Calculated properties

Crystal & Symmetry & Case & Functional & Remark & m$_e$* [m_0] \\
\hline
Ge$_4$Te$_3$SSe$_4$ & P1, triclinic & - & rev-vdW-DF2 & - & 0.68 \\
InGeTe3 & P-31m & - & r²SCAN+rVV10 & - & 0.38 \\
KLiCu$_2$Cl$_4$ & I222, orthorhombic & - & mBEEF & - & 0.66 \\
Ga$_6$Te$_3$SeS$_2$ & Cm, monoclinic & - & DFT-LDA & - & 0.33 \\
Cu2In2SiGeSe8 & C2 & - & OFR2 & - & 0.17 \\
Na3LiO4 & Cm & - & DFT (r2SCAN) & - & 0.98 \\
LaScH$_2$I$_4$ & C2/m, monoclinic & - & rVV10 & doubtful & 1.93 \\
Mo$_2$STe$_3$ & Pmn2$_1$, orthorhombic & free-standing 2D crystal, thickness of 2 layers & mTASK & - & 0.54 \\